When FeO6PbTe (#163) is calculated with PET-OMat-S (machine-learned potential) (remark: doubtful: it relaxed to a cell whose proportions differ from the given one's by over 8%), the bulk modulus is 91 GPa.
When IrRh3Ta12 (#202) is calculated with PBEsol, the density of states within about 0.4 eV of the Fermi level is 0.640 states/eV per atom.
We ran vdW-DF-cx on AlMn5Si2 (#139) and found that its density of states within about 0.2 eV of the Fermi level is 1.193 states/eV per atom, its spin polarisation near the Fermi level is 1.20 % and its largest spin moment on one atom is 1.521 μB.
We ran PBEsol on IrSn4 (#68) (-2% [001] uniaxial strain) (remark: doubtful) and found that its density of states within about 0.2 eV of the Fermi level is 0.386 states/eV per atom and its energy relative to the unstrained cell is 3.864 meV/atom.
When AgAuIn2Te4 (#82) is calculated with TASK, the theoretical smallest direct gap is 0.453 eV.
When CoGeHf (#62) is calculated with PET-OMat-S (machine-learned potential), the volume is 15 Å³/atom.
We ran OFR2 on Co7Zr (#225) and found that its magnetic moment is 1.2 μB/atom.
We ran LDA on FeIr4In3 (P4/mmm) (-2.4% biaxial strain in the (001) plane) (remark: doubtful) and found that its magnetocrystalline anisotropy (positive for an easy axis) is 0.688 meV/atom and its magnetocrystalline anisotropy per volume (positive for an easy axis) is 7.284 MJ/m³.
We ran PBEsol on Al4CoRu2 (#166) and found that its lowest optical phonon at the zone centre (negative if imaginary) is 105.3 cm⁻¹.
When Co3Si5Ta (#44) is calculated with MACE-MPA-0 (machine-learned potential), the lowest optical phonon at the zone centre (negative if imaginary) is 126.8 cm⁻¹.
When Mo4Nb5 (#164) is calculated with r²SCAN, the elastic Debye temperature is 364.3 K.
When CuAg7 (Fm-3m) (+1% biaxial strain in the (100) plane) is calculated with r²SCAN, the theoretical band gap is 0.0 eV.
We ran LDA on Pt2S6V (#148) (AFM, alternating (0001) planes) and found that its magnetic moment is 0.0 μB/atom.
We ran evGW0@r²SCAN on Rb2CaSe2O8 (R-3m) (on the lattice of Rb2PbSe2O8) and found that its theoretical smallest direct gap is 7.614 eV.
We ran LDA on F3Ga2 (#12) and found that its theoretical band gap is 2.1 eV.
When CoHgNi2 (#123) (at the lattice parameters of CoNi2Zn) is calculated with PET-OMat-S (machine-learned potential), the bulk modulus is 311 GPa.
When Al6CoNi2Pt3 (#6) is calculated with HSE06, the volume is 13 Å³/atom.
When Ga4SeS3 (Cm) is calculated with HSE06+D3(BJ), the theoretical smallest direct gap is 2.211 eV.
When Be4Cd2Se3Te3 (#156) is calculated with PBEsol, the hole mass (harmonic mean over directions) is 0.342 m_e.
We ran revTPSS on Co3CuNb2 (#166) (-1% biaxial strain parallel to (10-10)) and found that its density of states within about 0.2 eV of the Fermi level is 1.315 states/eV per atom.
We ran PET-OMat-S (machine-learned potential) on CoMo5W2 (#47) (remark: without LO-TO splitting) and found that its highest zone-center phonon is 253 cm-1.
When Co2Si2Zr (#139) (+3% biaxial strain parallel to (100)) is calculated with HSE06, the density of states within about 0.2 eV of the Fermi level is 0.296 states/eV per atom.
When Al2Se3 (#15) is calculated with HSE06, the theoretical band gap is 0.9 eV. Measurements on Al2Se3 (defect wurtzite, P63mc) find a band gap of 3.1 eV (300 K).
We ran evGW0@r²SCAN on C6H14N4O4S2 (#2) (at a pressure of 1 GPa) and found that its theoretical band gap is 6.0 eV.
We ran RPA@r²SCAN on Cl2O2Sn2Zn (#12) and found that its formation energy is -1.4 eV/atom.
When Ag8Bi3Cu (#156) is calculated with HISS, the volume is 21 Å³/atom.
We ran PBEsol on As2MnMo (#31) (up-up-down-down spin configuration) and found that its largest spin moment on one atom is 2.329 μB, its energy relative to the parallel start is 176.2 meV per Mn atom and its density of states within about 0.4 eV of the Fermi level is 0.766 states/eV per atom.
When Ga4Ti3 (#71) is calculated with r²SCAN, the density of states within about 0.2 eV of the Fermi level is 0.488 states/eV per atom.
When ordered Hg0.75Cd0.25S (#215) (at the lattice parameters of Pb3CdS4) is calculated with TASK, the median energy of the optical transitions is 2.782 eV.
We ran r²SCAN+rVV10 on NiAgIn4 (P4/mmm) (remark: doubtful: it includes the strain energy of another functional's geometry) and found that its formation energy is -0.1 eV/atom.
When AgAlTe4Zr (#82) is calculated with PBEsol, the theoretical band gap is 0.7 eV.
We ran LAK on GeO4Ti (#119) (remark: doubtful: it includes the strain energy of another functional's geometry) and found that its formation energy is -2.6 eV/atom.